| Crystal | Space group | Case | Theory | Remark | Result |
|---|---|---|---|---|---|
| layered hexagonal AlN doped with 16.7 cat% In, held flat | - | 0% biaxial strain relative to the wurtzite phase's (0001) plane, one Al₄₀In₈N₄₈ SQS cell | r²SCAN | not checked against measurements | energy relative to the wz film 509.8 meV per formula unit |
| a-InGaO (In:Ga = 1:1) | - | In atom (bonded to 5 O at 2.03 to 2.21 Å), defect-free, melt-quenched sample 1 | r²SCAN | such values missed their lab check, which had only other elements; a learned potential made the glass | C_Q(¹¹⁵In) 263 MHz; asymmetry parameter of the nuclear quadrupole interaction 0.81 |
| oxygen vacancy in amorphous indium–gallium–zinc oxide (In:Ga:Zn atomic ratio 3:1:1) | - | 3-site average, 2 In + 1 Zn around O | HSE06 | a learned potential made the glass; probably too shallow; leaves out levels buried in the valence band; some of its traps are shallow in r2SCAN, and may ionise in a larger cell | occupied defect-state KS energy minus CBM energy, charge 0 -0.62 eV |
| a-InZnO (In:Zn = 1:2) | - | In atom (neighbours O at 2.07, 2.13, 2.14, 2.16 and 2.31 Å; nearest metal Zn at 3.04 Å; 4.37 Å from the defect) at an O vacancy (charge +1; the missing O was bonded to 3 Zn; nearest metals Zn at 1.7 Å, Zn at 1.8 Å, Zn at 2.1 Å, Zn at 2.9 Å and Zn at 3.2 Å) | r²SCAN | a learned potential made the glass; it may ionize in a larger cell; this form is never the stable one in HSE06 | s-projected atomic spin population (PAW sphere) 0.003 electrons; n_p↑ − n_p↓ within the atomic PAW sphere 0.001 electrons; d spin density integrated over the atom's PAW sphere 0.000 electrons |
| SiHMe3 adsorbed on hydroxylated hexagonal La2O3(0001), with 10.0 OH per nm² | - | undissociated, 0.83 molecules/nm² | HSE06-D3//r2SCAN+rVV10 | not checked against measurements; one of several forms of this termination; the surface is metastable, as it has a lower form | adsorption energy (negative if bound) -0.71 eV |
| isolated neutral C–Ag atom pair | - | lowest-energy state found, separate α and β spatial orbitals | scalar-relativistic r2SCAN | - | ⟨S²⟩ at 1.6 Å 3.77; ⟨S²⟩ at 1.8 Å 3.77 |
| reaction of SiH₂Cl₂ with N₂H₄ to form SiHCl₂NHNH₂ and H₂ in the gas phase | - | - | ωB97M-V//ωB97X-D3(BJ) | - | Δ_rH(298 K) -65.5 kJ mol⁻¹; ΔG_rxn (100 °C, 1 bar) -52.7 kJ mol⁻¹; ΔG_rxn (200 °C, 1 bar) -49.7 kJ mol⁻¹; ΔG_rxn (300 °C, 1 bar) -47.1 kJ mol⁻¹; ΔG_rxn (400 °C, 1 bar) -44.8 kJ mol⁻¹ |
| gaseous BHCl2 | - | name: dichloroborane | binary-encounter-Bethe (BEB) theory on Hartree-Fock orbitals with an ωB97M-V threshold | not checked against measurements | electron-impact TICS at 12 eV 0.0220 Å²; electron-impact TICS at 15 eV 0.853 Å²; electron-impact TICS at 20 eV 2.80 Å²; electron-impact TICS at 30 eV 5.59 Å²; electron-impact TICS at 50 eV 7.81 Å²; electron-impact TICS at 70 eV 8.21 Å² |
| β-Si3N4(0001) with 6.0 Cl and 6.0 NH per nm² | - | surface N atom (bonded to 3 Si; 1.7 Å below the surface's top heavy atom; one of 3 alike) | r2SCAN+rVV10 | - | r(N-Si) 1.71 Å |
| gaseous RuS2 | - | name: ruthenium disulfide | ωB97X-D3(BJ) | a ground state's spin is unsure | r(Ru-S) (center to ligand) 2.022 Å; θ_S-Ru-S 117 deg |
| InGaZnO₄ quenched into the amorphous state at 270 K ps⁻¹ | - | Ga atom (bonded to 4 O; 3.92 Å from the defect) at an O vacancy (charge 0; the missing O was bonded to 2 In and 1 Ga; nearest metals Ga at 1.1 Å, In at 2.0 Å, In at 3.0 Å, Zn at 3.2 Å and In at 3.6 Å) | r²SCAN | such values missed their lab check; a learned potential made the glass; includes a lasting rearrangement of the glass; the sign means little, as η is near 1 | ⁷¹Ga quadrupole coupling constant (C_Q) 17.6 MHz; asymmetry parameter of the nuclear quadrupole interaction 0.93 |
| α-quartz SiO₂ | No. 154 | Y_Si defect, charge 0, spin 1/2, about C1 symmetry, nucleus: O with 1 Si at 1.67 Å and 1 Y at 2.59 Å, with the most spin | HSE06 | - | a_iso(¹⁷O) -44.2 MHz; oxygen-17 anisotropic hyperfine constant b, defined by A∥ = a + 2b -133 MHz; C_Q(¹⁷O) -15.2 MHz; nuclear quadrupole coupling asymmetry η 0.54; spin density integrated over the atom's Voronoi cell 0.910 electrons; s-projected spin magnetization within the atom's PAW sphere 0.012 electrons |